Simulation summary

1. Hf$_2$CuLaN$_4$ (Cmcm), As incorporated on the N sublattice (next to 4 Hf), 1 in 16: DFT-HSE06 substitutional energy 2.52 eV
2. Fe$_2$VNb (P4/mmm), Ti incorporated on the vanadium sublattice, 1 in 8: DFT-r2SCAN (remark: doubtful) unit cell dimension a 2.978 angstrom, lattice parameter c 6.200 angstrom, average bond length at the dopant site (8 nearest neighbors) 2.570 angstrom, ΔV/V (per-atom volumes) 0.520 %
3. Ti4Ag7Au (I4mm): DFT-r2SCAN N(E) within ~0.4 eV of E$_F$ 0.473 states/eV per atom
4. Pt2PdSe6 (P-31m), sheet, 1 layer: PET-OMAD-S (machine-learned potential) (remark: doubtful: it includes the strain energy of another functional's geometry) formation energy from the elements -0.32 eV per atom
5. SrGeF$_6$ (R-3m): PET-MAD-S 1.6 (machine-learned potential) bulk elastic modulus 66 GPa
6. Cu$_{12}$AgNiGe$_2$ (Imm2): BEEF-vdW N(E) within ~0.4 eV of E$_F$ 0.329 states/eV per atom
7. Sn$_3$Au$_8$Ba$_3$ (C2/m): DFT-r2SCAN formation energy from the elements -0.60 eV per atom
8. TiCuAl3 (P3m1): DFT-PBEsol cell volume per atom 16.2 Å^3/atom
9. In$_2$AgCa$_3$ (P4/mmm), (110)-oriented surface, 10.5 Å film: DFT-r2SCAN surface energy γ 0.63 J m-2
10. ReTe$_2$, neutral vacant Te site (site 3 of 4) in a sheet, 36-atom cell: HISS (remark: doubtful) ionization potential 4.94 eV
11. Zn$_3$Ag$_2$Au$_6$ (C2/m): r2SCAN+D4+SOC theoretical E$_{gap}$ 0.00 eV
12. AgIn2Te3I (Cm), Cl substituting for Te (next to 3 In), 5.56% Cl: DFT-HSE06 theoretical widest DOS gap near the Fermi level E$_F$ 0.920 eV, theoretical gap between the highest occupied and lowest unoccupied levels 0.000 eV
13. Ca2NBr (R-3m), (11-20) surface, 7.3 Å film: DFT-PBEsol electron affinity χ 1.84 eV
14. CuAg$_5$ (P-3m1), Mn incorporated on the Cu sublattice, 1 in 4: DFT-PBEsol N(E) within ~0.4 eV of E$_F$ 0.320 states/eV per atom, spin polarization P close to the Fermi level -20.98 %, total spin moment m$_s$ of the cell 4.407 μ_B, max. atomic spin moment m$_s$ 4.098 μ_B
15. Mg$_2$SrBaSi$_2$ (P4mm), neutral vacant Si site (site 1 of 2), 24-atom cell: MS1 N(E) within ~0.4 eV of E$_F$ 0.350 states/eV per atom
16. PtFeTi$_2$ (P4/mmm), (110)-oriented surface, 4.0 Å film: DFT-PBEsol WF 4.36 eV
17. HfSc$_2$N$_2$ (R-3m): DFT-PBEsol N(E) within ~0.4 eV of E$_F$ 0.543 states/eV per atom
18. Al5P4As (Cm), (010) surface, 7.8 Å film: HISS electron affinity χ 4.10 eV
19. BiCuO$_3$ (Pnma), (100)-oriented surface, 9.9 Å film: vdW-DF-cx WF 5.46 eV
20. GaRu$_5$Ti$_4$ (P4/mmm): DFT-HSE06 N(E) within ~0.2 eV of E$_F$ 0.170 states/eV per atom
21. Zn$_3$Mg$_3$Hg$_2$Cd$_2$Se$_{10}$ (Pm): DFT-PBEsol average distance from Zn to its 4 nearest neighbors 2.478 angstrom, average distance from Mg to its 4 nearest neighbors 2.581 angstrom
22. Cu$_2$GeTe$_3$ (Cm), Pb incorporated on the Ge sublattice, 1 in 5: DFT-HSE06 (remark: doubtful: it includes the strain energy of another functional's geometry) substitutional energy 0.13 eV
23. Bi$_2$MnMgS$_4$Cl$_2$ (C2/m), (010)-oriented surface, 7.7 Å film: DFT-HSE06 (remark: not the ground state) ionization potential 6.26 eV
24. Sn$_2$PbSe$_2$Te (P3m1): MS-B86bl theoretical minimum vertical band gap 0.308 eV
25. Pb2CdSnSe4 (R-3m), neutral Pb-on-Sn antisite, 32-atom cell, from the pure elements: SevenNet-l3i5 (machine-learned potential) formation energy E$_f$ -0.25 eV
26. Ga$_7$InP$_2$As$_6$ (Cmm2), neutral As-on-Ga antisite (site 1 of 5), 32-atom cell: DSH theoretical gap between the highest occupied and lowest unoccupied levels 0.182 eV
27. ordered PtSe$_{1.6}$Te$_{0.4}$ (P-1), Cl incorporated on the Se sublattice (site 1 of 4), 1 in 16: r2SCAN+D3(BJ) substitutional energy 0.34 eV
28. HfZr3Sn2N2 (P3m1): OFR2 (remark: doubtful) N(E) within ~0.4 eV of E$_F$ 0.476 states/eV per atom
29. CdInGaO4 (Cm), neutral In vacancy (6-fold site), 28-atom cell: B1WC theoretical widest DOS gap near the Fermi level E$_F$ 0.716 eV, theoretical gap between the highest occupied and lowest unoccupied levels 0.000 eV, total spin moment m$_s$ of the cell 3 μ_B, max. atomic spin moment m$_s$ 0.552 μ_B
30. Zr3AlCN (P-3m1): DFT-r2SCAN N(E) within ~0.4 eV of E$_F$ 0.363 states/eV per atom
31. CaSrNH (Imma): PET-OMAD-S (machine-learned potential) bulk elastic modulus 55 GPa
32. ZnMg$_4$Ca$_2$, film with its surfaces parallel to the (0001) planes, about 15 Å thick (on the ordered crystal's own axes), with Li for the outermost Mg: DFT-r2SCAN N(E) within ~0.2 eV of E$_F$ 0.600 states/eV per atom